Calculated properties

HSE06 predicts that a Ba–Si defect pair (BaHf–SiHf) in monoclinic hafnia (P2₁/c, No. 14) (remark: the host may rearrange around Ba_Hf–Si_Hf(+1); a lower state of Ba_Hf–Si_Hf(+1) may be missing; the host may rearrange around Ba_Hf(+1); a lower state of Ba_Hf(+1) may be missing) has a binding energy E_b (Fermi level at the host's own trapped hole's level, positive means attraction) of 1.46 eV.